According to PBEsol on rescaled r2SCAN geometries, an added hydrogen atom in amorphous Ta₄N (one simulation cell, energetically preferred site, four Ta atoms at 1.95, 1.98, 2.06 and 2.09 Å, ZPE neglected) (remark: not checked against measurements; a learned potential made the glass) has a ΔE_sol per atom from H₂(g) at the lowest-energy site of -0.59 eV.